DFT results

DFT-HSE06 predicts that an O vacancy with added 2 F near the interface of amorphous SiO2 on amorphous InGaZnO4 (model 2) (6.6 Å into the amorphous InGaZnO4 from interface 1) (remark: one site in one model; not checked against measurements) has an EB (positive = exothermic binding) from 2 atomic F, same charge 0 on both sides of the reaction of 9.90 eV and an Eb relative to 2 free F atoms (positive if bound), EF at the CBM of a-InGaZnO4 of 9.90 eV.
HISS gives complex of one oxygen vacancy and 2 fluorine atoms near the a-Al2O3/a-InGaZnO4 interface (d_int = 2.5 Å (in a-InGaZnO4, from interface #2)) (remark: one site in one model; a nearby site is lower; a lower state of another sort isn't counted; a lower structure may be missing; not checked against measurements) a binding energy against dissociation into 2 free F atoms (positive = bound), at EF = EV of amorphous InGaZnO4 of 3.29 eV and a total energy gain from adding 2 free F atoms, with the Fermi level in the middle of the gap of amorphous InGaZnO4 of 6.84 eV.